an isolated neutral Sn–Bi atom pair (lowest state found, referenced to the free atoms) was studied in scalar-relativistic MP2 (remark: not checked against measurements), where its interaction energy (0.9 Å apart) equals 580.3 eV, its interaction energy (1 Å apart) equals 367.7 eV and its interaction energy (1.1 Å apart) equals 234.3 eV.